With r2SCAN on r2SCAN+rVV10 geometries, we obtain for an unsupported 6-cation-layer Hf0.5Zr0.5O2 (110) slab cleaved from the tetragonal P42/nmc phase (top and bottom each with 1 NH instead of O per 26 Å² cell, alternating atomic layers of Hf and Zr, (hkl) in the 3.6 × 3.6 × 5.2 Å setting) (remark: not checked against measurements; the bare film is only metastable; it may have no barrier to the lower form; only metastable) an energy per O-to-NH exchange on the clean film by reaction with NH3 and loss of H2O (products minus reactants) of 0.912 eV.